[r²SCAN] a-In–Ga–Zn–O with cation ratio In:Ga:Zn = 1:4:1, In atom (bonded to 6 O; 3.10 Å from the defect) at interstitial H (charge -1; as a hydroxyl; nearest metals Ga at 2.3 Å, Ga at 2.5 Å, Ga at 2.5 Å, Ga at 2.6 Å and Ga at 2.7 Å) (remark: such values missed their lab check, which had only other elements; a learned potential made the glass; it may ionize in a larger cell; metals trap two of the electrons, and in HSE06 such forms are almost never as stable as charge +1): ¹¹⁵In quadrupolar coupling constant C_Q = -84 MHz, EFG asymmetry parameter η = 0.87
[HSE06 on r²SCAN geometries] amorphous InZnO_x (In/Zn = 2/1), In atom (bonded to 5 O; 3.78 Å from the defect) at interstitial H (charge -1; as H on metal; nearest metals Zn at 1.6 Å, Zn at 1.7 Å, In at 2.9 Å, In at 3.3 Å and Zn at 3.6 Å) (remark: such values missed their lab check, which had only other elements; a learned potential made the glass; usually not the lowest form at this charge; includes a lasting rearrangement of the glass): ¹¹⁵In quadrupolar coupling constant C_Q = 162 MHz